First-principles data

compound & system & functional & remark & segregation energy from the film's middle (negative if favorable) [eV per N] \\
\hline
free-standing (001) slab of monoclinic (P21/c) Hf0.5Zr0.5O2 with 6 cation layers & Hf and Zr in alternate planes, 2×1 cell, bare, doped with 2 N for O and 1 O vacancy per 53 Å² cell, dopants in the second cation layer at the face with the lower vacuum level before doping & r²SCAN on r²SCAN+rVV10 geometries & the same calculation in r2SCAN+rVV10 missed its lab check; the doped film is only metastable with the dopants in the middle & -0.033 \\